Crystal	Space group	Theory	Result
VMo	Pm-3m	HSE12	D(E) averaged from about 0.4 eV below to about 0.4 eV above E_F 0.630 states/eV per atom
AuRu	#70	PBEsol	D(E) averaged from about 0.4 eV below to about 0.4 eV above E_F 1.077 states/eV per atom; highest zone-center phonon frequency of the computed cell 217.0 cm^-1
C2LaMo2	#139	HSEsol	D(E) averaged from about 0.4 eV below to about 0.4 eV above E_F 0.384 states/eV per atom
AgLaMgSi2	#22	HSE06	D(E) averaged from about 0.4 eV below to about 0.4 eV above E_F 0.318 states/eV per atom